Calculated properties

compound	symmetry	case	theory	remark	result
a free-standing (001) film of 6 cation layers cut from polar orthorhombic (Pca21) HfO2	-	polar axis c, at -1.5% biaxial strain, bare, faces named by its polarization as cut	r2SCAN+rVV10	not checked against measurements; the film left that phase as it relaxed, and what it became depends on the search	surface excess energy per unit area, averaged over both sides and referenced to the equally strained crystal 1.872 J m-2; formation energy from unstrained monoclinic (P21/c) bulk 564.3 meV per cation; electron potential energy in vacuum outside the positive polar surface minus that outside the negative one 0.00 eV
reaction AlH3(N(CH3)3)* → AlH2(N(CH3)3)* + H* on Al/Ni-terminated NiAl(110) precovered with 8.5 CO per nm²	-	0.94 nm² cell	harmonic transition-state theory on RPBE//rev-vdW-DF2	the saddle has no imaginary mode on a rigid slab; the layer rearranges into a higher form than its reference, and a lower one may exist; may be too fast, as any rise to the separated fragments isn't counted; the reactant is unbound in this method, so this means little	base-10 logarithm of the forward reaction rate constant in s⁻¹ at 200 °C 8.3; base-10 logarithm of the forward reaction rate constant in s⁻¹ at 300 °C 8.9; base-10 logarithm of the forward reaction rate constant in s⁻¹ at 400 °C 9.4
wurtzite GaN	P63mc	B on Ga's site next to interstitial N, charge +1, spin 1, about Cs symmetry, nucleus: Ga with 4 N at 1.93 to 1.96 Å, 4.27 Å from the atom with the most spin, mean of 2 alike	r2SCAN on HSE06 geometries	the isotropic part lacks core polarization; in a test radical the isotropic part was over 25% off the all-electron value	⁶⁹Ga isotropic hyperfine coupling 23.5 MHz; ⁶⁹Ga anisotropic hyperfine parameter b (A∥ = a + 2b) 2.21 MHz
clean GaAs(001)-c(4×4)α surface	-	neutral Si atom on Ga's site, 1.28 nm² cell	r2SCAN+rVV10	the reference has a trapped carrier, so it depends on that one's depth	avg. Si-host bond length (top atomic layer) 2.40 Å; avg. Si-host bond length (Si in atomic layer 3) 2.39 Å; mean length of the Si atom's bonds to the host (in the fifth atomic layer) 2.38 Å; mean length of the Si atom's bonds to the host (in the seventh atomic layer) 2.38 Å; mean length of the Si atom's bonds to the host (in the ninth atomic layer) 2.39 Å